| Formula | Symmetry | Case | Method | n-type PF_max (300 K, τ = 10 fs) [μW/(cm K²)] | Peak thermoelectric power factor (PF) for electrons along the most favorable axis at 300 K with a constant relaxation time of 10 fs [μW/(cm K²)] | n-type power factor anisotropy at 300 K (best-axis peak over worst-axis value at the same doping) | p-type Seebeck coefficient S (CRTA, p = 10²⁰ cm⁻³, T = 300 K) [μV K⁻¹] | Conductivity effective mass at a hole concentration of 10²⁰ cm⁻³ and 300 K [m_e] | Complexity factor (p-type, 10²⁰ carriers/cm³, 300 K) |
|---|---|---|---|---|---|---|---|---|---|
| Sn3Ge | P-4, no. 81 | temperature: 300, bands: hse06, doping: 20 | Boltzmann transport at a constant relaxation time (r²SCAN's bands fitted to HSE06's, with spin-orbit coupling) | 1.0 | 1.0 | 1.2 | 121 | 0.46 | 3.1 |